Calculated properties

| Crystal | Symmetry | Method | Remark | E<sub>f</sub> [eV per atom] | experimental value |
|---|---|---|---|---|---|
| Sc<sub>2</sub>ZrCu<sub>3</sub> | #123 | DFT-r2SCAN | - | -0.22 | - |
| La<sub>2</sub>Se<sub>3</sub> | #15 | GAM | doubtful: it includes the strain energy of another functional's geometry | -1.63 | La2Se3 (cubic, I-43d): formation enthalpy = -1.934 eV/atom (298 K) |
| Mg<sub>2</sub>HgO<sub>3</sub> | #15 | optB86b-vdW | doubtful: it includes the strain energy of another functional's geometry | -1.98 | - |
| MgRhCuGa | #216 | DFT (LDA) | - | -0.39 | - |
| RbTaF<sub>6</sub> | #225 | DFT-PBEsol | - | -3.28 | - |
| CsNaCdO<sub>2</sub> | #12 | MACE-MPA-0 (machine-learned potential) | - | -1.25 | - |
| K<sub>2</sub>CdZrO<sub>4</sub> | #82 | DFT-PBEsol | - | -2.09 | - |
| TiAuAl<sub>2</sub> | #123 | DFT-HSE06 | - | -0.53 | - |